Computed values

According to r²SCAN+U, NaCo2(SeO4)2(OH)·H2O [Cm] has a conduction-band effective mass at 17° from the a axis of 0.55 m_0 and an effective mass of electrons in the plane perpendicular to that direction of 0.57 m_0.
At the r²SCAN level, BaTiV$_2$O$_8$ [P-3m1] shows an effective mass of electrons in the (001) plane of 1.1 m_0 and a conduction-band effective mass along c of 3.7 m_0.